Simulation summary

Q: What does HSE06 ΔSCF on r2SCAN+rVV10 geometries give for a surface Ge atom (bonded to 3 Ge, and to Cl of the adsorbate; 0.7 Å below the adsorbate-free surface's top heavy atom) beside intact adsorbed TaCl5 on bare Ge(100) slab with p(2×2) dimer buckling (surface coverage 0.78 nm⁻²) (remark: its lab check passed, but had no case like this; a 3p hole stands in for the 3d one)?
A: The Ge 3d5/2 core ionization energy (relative to the vacuum level of the surface with no adsorbate, calibrated using one experimental peak) is 34.27 eV and the EB(Ge 3d5/2) − EB(substrate Ge 3d5/2) is 0.45 eV.